Simulation summary

crystal & space group & case & method & remark & result \\
\hline
GeSiSe$_4$ & P222$_1$ & - & r²SCAN+rVV10 & - & volume 26.3 Å³ per atom \\
Sc$_2$ZrSnO$_6$ & R3 & - & r2SCAN & - & density 5.11 g/cm³; energy above competing phases 180 meV/atom; cohesive energy 6.56 eV/atom \\
Re$_3$Tc$_5$OsGe & Amm2 & - & r2SCAN & - & bulk modulus 328 GPa \\
Th$_4$Mn$_2$Ni$_8$Be$_3$Si$_3$As$_4$N$_4$ & I4/mmm & - & r2SCAN & the magnetic order is undecided & largest atomic moment 3.35 μB; magnetisation 0.22 T; size of the spin polarisation at Fermi level 10 %; lead of parallel spins over the best other order 0.0 meV per magnetic atom \\
Y2VMnC3 & C2/m & (31-2) surface & r2SCAN & - & surface energy 1.36 J/m² \\
AgAu(OH)$_2$ & P$\bar{1}$ & - & r²SCAN+rVV10 & - & magnetic moment 0.00 μB per atom \\
Fe$_2$Co$_2$Ge & R$\bar{3}$m & - & r2SCAN & - & bulk modulus 183 GPa \\
Nb$_3$Rh$_2$As$_2$ & I4/mmm & - & r²SCAN+rVV10 & - & volume 16.3 Å³ per atom \\
Al$_2$Sb$_3$F$_{15}$ & P31m & - & r2SCAN & - & magnetic moment 0.00 μB per atom \\
ZrBeB & P6$_3$/mmc & - & r2SCAN & - & calculated band gap 0.00 eV \\
VCu$_2$Zn & Pmma & - & r2SCAN & - & density 8.14 g/cm³; energy above competing phases 18 meV/atom; cohesive energy 3.53 eV/atom; states at Fermi level 0.54 per eV per atom \\
LaW$_4$O$_{12}$ & Im$\bar{3}$m & - & r2SCAN & - & bulk modulus 246 GPa \\